First-principles data

m-ZrO2, gallium substitutional on zirconium complexed with the oxygen vacancy, charge -2, spin 1/2, on the O site with 3 Zr at a mean 2.09 Å, about C1 symmetry, nucleus: O with 4 Zr at 2.14 to 2.28 Å, 2.21 Å from the atom with the most spin | DD-PBE0 on HSE06 geometries | isotropic ¹⁷O hyperfine coupling a: -0.10 MHz | axial ¹⁷O hyperfine coupling b (A∥ = a + 2b): -5.92 MHz | quadrupole coupling eQVzz/h of ¹⁷O: -0.32 MHz | net spin on the atom (in its Voronoi cell): 0.066 electrons
monoclinic HfO2 in P21/c, C on O's site next to interstitial Cu, charge 0, spin 1/2, on the O site with 4 Hf at a mean 2.20 Å, about C1 symmetry, nucleus: O with 3 Hf at 2.05 to 2.14 Å, 2.9 Å from the atom with the most spin | r²SCAN on HSE06 geometries (remark: in a test radical the isotropic part was over 25% off the all-electron value) | isotropic ¹⁷O hyperfine coupling a: -9.71 MHz | axial ¹⁷O hyperfine coupling b (A∥ = a + 2b): -4.25 MHz
α-Al2O3, carbon substitutional on oxygen complexed with a calcium substitutional on aluminum, charge -1, spin 1, about C1 symmetry, nucleus: O with 4 Al at 1.85 to 1.97 Å, 2.66 Å from the atom with the most spin | DD-PBE0 on HSE06 geometries | isotropic ¹⁷O hyperfine coupling a: -16.5 MHz | axial ¹⁷O hyperfine coupling b (A∥ = a + 2b): -3.55 MHz | quadrupole coupling eQVzz/h of ¹⁷O: 2.16 MHz | net spin on the atom (in its Voronoi cell): 0.045 electrons
rutile TiO2 in P42/mnm, Tc on Ti's site, charge -2, spin 3/2, about Cs symmetry, nucleus: O with 2 Ti at 1.93 to 1.95 Å and 1 Tc at 2.00 Å, 2.0 Å from the atom with the most spin | DFT-HSE06 (remark: this charge is never the stable one) | isotropic ¹⁷O hyperfine coupling a: 1.12 MHz | axial ¹⁷O hyperfine coupling b (A∥ = a + 2b): 1.26 MHz | quadrupole coupling eQVzz/h of ¹⁷O: -2.29 MHz | field-gradient asymmetry η: 0.80 | net spin on the atom (in its Voronoi cell): 0.067 electrons | net p spin on the atom (in its PAW sphere): 0.020 electrons